DFT results

We ran HSE06 on Cl-decorated O vacancy near the interface of amorphous HfO2 on amorphous In2O3 (2.0 Å into the amorphous HfO2 from interface 1) (remark: one site in one model; a metastable level; includes a wider rearrangement of the stack; this method missed its lab check) and found that its +3/+2 CTL referenced to the VBM of amorphous In2O3 is 1.92 eV.